[GGA-PBEsol] Cu4Ag2GaSn [Amm2]: D(E) averaged from about 0.4 eV below to about 0.4 eV above E_F = 0.265 states/eV per atom, E_mix (ref. Cu6GaSn and Ag6GaSn, both P-6m2) = 46.04 meV/atom
[GGA-PBE] In2BP2As [I-4m2]: D(E) averaged from about 0.4 eV below to about 0.4 eV above E_F = 0.092 states/eV per atom
[LDA] W2Co2BP [Pmn21]: D(E) averaged from about 0.4 eV below to about 0.4 eV above E_F = 0.618 states/eV per atom
[LDA] HfSeTe [P3m1], Sb substituting for Se, 1 in 9: D(E) averaged from about 0.4 eV below to about 0.4 eV above E_F = 0.288 states/eV per atom
[r2SCAN+rVV10] trigonal InBP2 [P3m1, #156]: D(E) averaged from about 0.4 eV below to about 0.4 eV above E_F = 0.083 states/eV per atom
[AM05] rhombohedral Ti2CN [R-3m, #166], O_{N}, 1-in-7 replacement: D(E) averaged from about 0.4 eV below to about 0.4 eV above E_F = 0.318 states/eV per atom
[PBE+D3(BJ)] Ag2Li4BiSb [P4/nmm], neutral Ag vacancy (next to 8 Li and 4 Sb), 32-atom cell (remark: doubtful): D(E) averaged from about 0.4 eV below to about 0.4 eV above E_F = 0.185 states/eV per atom
[LAK] cubic InIr3 [Pm-3m, #221]: D(E) averaged from about 0.4 eV below to about 0.4 eV above E_F = 0.899 states/eV per atom
[GGA-PBE] 3R-CaSi2 [R-3m, #166], neutral C_{i}, biaxial ε_∥ = -1.2% on (0001), 48 atoms/cell: D(E) averaged from about 0.4 eV below to about 0.4 eV above E_F = 0.199 states/eV per atom
[r²SCAN] MgIr2Si [Fm-3m], neutral Mg-on-Si antisite, 32-atom cell: D(E) averaged from about 0.4 eV below to about 0.4 eV above E_F = 0.127 states/eV per atom
[vdW-DF-cx] rhombohedral In2NAs [R3m, #160], neutral In_{As}, 28-site supercell: D(E) averaged from about 0.4 eV below to about 0.4 eV above E_F = 0.170 states/eV per atom
[MS2] trigonal WTaTi2N4 [P3m1, #156]: D(E) averaged from about 0.4 eV below to about 0.4 eV above E_F = 0.395 states/eV per atom
[GGA-PBE] PtPdCd2 [C2/m], neutral Cd-on-Pt antisite, 36-atom cell: D(E) averaged from about 0.4 eV below to about 0.4 eV above E_F = 0.426 states/eV per atom
[r²SCAN] tetragonal Ta3B2 [P4/mbm, #127], neutral V_{B}, 30-site supercell: D(E) averaged from about 0.4 eV below to about 0.4 eV above E_F = 0.339 states/eV per atom
[r2SCAN+D3(BJ)] trigonal Ge3C [P-3m1, #164], As_{Ge} (next to 4 Ge), 1-in-24 replacement: D(E) averaged from about 0.4 eV below to about 0.4 eV above E_F = 0.165 states/eV per atom
[GGA-PBEsol] tetragonal Os2CsO6 [I41/amd, #141], neutral V_{O}, 36-site supercell (remark: doubtful: the average over energy may be far from the value at the Fermi level itself, and can even change the other way): D(E) averaged from about 0.4 eV below to about 0.4 eV above E_F = 0.541 states/eV per atom
[GGA-PBE] trigonal TaSiC2 [P3m1, #156]: D(E) averaged from about 0.4 eV below to about 0.4 eV above E_F = 0.251 states/eV per atom
[GGA-PBE] trigonal ZrHfN2 [P-3m1, #164], neutral V_{N} (next to 3 Hf and 3 Zr), 32-site supercell: D(E) averaged from about 0.4 eV below to about 0.4 eV above E_F = 0.290 states/eV per atom
[rSCAN] hexagonal ScTe [P63/mmc, #194]: D(E) averaged from about 0.4 eV below to about 0.4 eV above E_F = 0.664 states/eV per atom
[vdW-DF-C09] cubic ReO3 [Pm-3m, #221], vanadium-on-rhenium substitution, 1-in-8 replacement: D(E) averaged from about 0.4 eV below to about 0.4 eV above E_F = 0.221 states/eV per atom
[r²SCAN] tetragonal SnInAg6 [P4/mmm, #123], neutral V_{In}, 32-site supercell: D(E) averaged from about 0.4 eV below to about 0.4 eV above E_F = 0.310 states/eV per atom
[PBE+D3(BJ)] CuAu-type BiNa: D(E) averaged from about 0.4 eV below to about 0.4 eV above E_F = 0.363 states/eV per atom
[GGA-PBEsol] orthorhombic PdPtSi2 [Pmn21, #31], Zn_{Pt}, dopant: Zn, 12.5%: D(E) averaged from about 0.4 eV below to about 0.4 eV above E_F = 0.280 states/eV per atom
[GGA-PBE] C15 Al2Ca, Zr_{Ca}, dopant: Zr, 25%: D(E) averaged from about 0.4 eV below to about 0.4 eV above E_F = 0.470 states/eV per atom
[GGA-PBEsol] hexagonal Ag2BC [P-6m2, #187]: D(E) averaged from about 0.4 eV below to about 0.4 eV above E_F = 0.195 states/eV per atom
[optB88-vdW] hexagonal MoVS2Se2 [P-6m2, #187]: D(E) averaged from about 0.4 eV below to about 0.4 eV above E_F = 0.247 states/eV per atom, spin polarisation near the Fermi level = -13.47 %, maximum site-projected spin moment = 0.888 μ_B
[LAK] body-centered cubic V, neutral v_{V}, 32-site supercell: D(E) averaged from about 0.4 eV below to about 0.4 eV above E_F = 1.426 states/eV per atom
[vdW-DF-C09] trigonal GaIn2Sb3 [P3m1, #156], neutral V_{In} (site 1 of 2), 24-site supercell: D(E) averaged from about 0.4 eV below to about 0.4 eV above E_F = 0.351 states/eV per atom
[TPSS] hexagonal ZrCl3 [P63/mcm, #193], W_{Zr}, 1-in-6 replacement: D(E) averaged from about 0.4 eV below to about 0.4 eV above E_F = 0.364 states/eV per atom
[AM05] trigonal VMoS4 [P-3m1, #164], Al_{V}, dopant: Al, 25%: D(E) averaged from about 0.4 eV below to about 0.4 eV above E_F = 0.359 states/eV per atom, spin polarisation near the Fermi level = -2.07 %, net μ_spin per cell = 0.451 μ_B, maximum site-projected spin moment = 0.137 μ_B
[LDA] monoclinic SbOBr3 [C2/m, #12], neutral Sb_{i}, 30-site supercell (remark: doubtful: the average over energy may be far from the value at the Fermi level itself, and can even change the other way): D(E) averaged from about 0.4 eV below to about 0.4 eV above E_F = 0.326 states/eV per atom
[GGA-PBEsol] rhombohedral NbZrCN [R3m, #160], S_{N}, dopant: S, 14.3%: D(E) averaged from about 0.4 eV below to about 0.4 eV above E_F = 0.340 states/eV per atom